formula, symmetry, method, result
AuNbZrHf, No. 99, r²SCAN, per-atom electron population of the occupied Au(5d) states 9.5; Au 5d-band center vs. E_F (occupied states) -5.41 eV
Bi₄TiZr, No. 97, r²SCAN+rVV10, mean interband ε″ (800–2500 nm) 41
CuScSe2, C2/m, r²SCAN, per-atom electron population of the occupied Cu(3d) states 9.8; DOS-weighted average of E − E_VBM over occupied Cu 3d states -2.35 eV; per-atom electron population of the occupied Sc(3d) states 1.7; per-atom electron population of the occupied Se(4p) states 4.8; DOS-weighted average of E − E_VBM over occupied Se 4p states -3.33 eV
PtSmGe, No. 62, r²SCAN, intensity reflection coefficient at 450 nm 40 %; intensity reflection coefficient at 550 nm 42 %; intensity reflection coefficient at 633 nm 48 %; intensity reflection coefficient at 650 nm 48 %
ZnIr₃Np₂, No. 166, r²SCAN, average Np Bader charge 1.34 e; average Ir Bader charge -0.99 e; average Zn Bader charge 0.29 e
Ag₃RbGeS₄, No. 11, r²SCAN+rVV10, average Rb Bader charge 0.86 e; average Ag Bader charge 0.36 e; average Ge Bader charge 1.40 e; average S Bader charge -0.83 e
CeTlS₂, No. 166, r²SCAN+rVV10, 300 K effective density of valence-band states N_V 2.2e+21 per cm³; energy separation to the next valence band of the same spin 1.58 eV; energy separation between the spin-up and spin-down valence-band maxima 1.09 eV
Al₂PdTi, No. 123, r²SCAN, bulk modulus B 142 GPa
Rh₃La₄Si, No. 25, r²SCAN, per-atom electron population of the occupied La(5d) states 2.1; La 5d-band center vs. E_F (occupied states) -2.08 eV; per-atom electron population of the occupied La(4f) states 0.2; La 4f-band center vs. E_F (occupied states) -1.68 eV; per-atom electron population of the occupied Rh(4d) states 8.4; Rh 4d-band center vs. E_F (occupied states) -2.30 eV
MnCoNiSe₃, No. 11, r²SCAN+rVV10, average atomic basin volume of nickel from Bader analysis 11.7 Å³; average atomic basin volume of cobalt from Bader analysis 12.0 Å³; average atomic basin volume of manganese from Bader analysis 11.0 Å³; average atomic basin volume of selenium from Bader analysis 26.5 Å³
CuIr₂Ni, No. 119, r²SCAN, calculated SOC-corrected band gap 0.00 eV
Pu₂CoHgO₈, No. 65, r²SCAN+U, conduction-band density-of-states effective mass 7.1 m₀; conduction band effective density of states N_c at 300 K 4.7e+20 per cm³; separation between the lowest conduction band and the next one of the same spin 0.06 eV; effective mass (holes) 5.8 m₀; hole DOS effective mass 7.2 m₀; 300 K effective density of valence-band states N_V 4.8e+20 per cm³